DFT results

We ran HSE06 hybrid DFT on a gallium-on-zinc antisite defect neighboring an oxygen self-interstitial in IGZO (P2/m, No. 10) (Ga and Zn ordered in rows, charge 0, spin 1/2, about C1 symmetry) (remark: this charge is never the stable one) and found that its sum of Ga atomic spin populations is -0.01 electrons, its sum of In atomic spin populations is 0.00 electrons, its sum of O atomic spin populations is 1.00 electrons and its sum of Zn atomic spin populations is 0.01 electrons.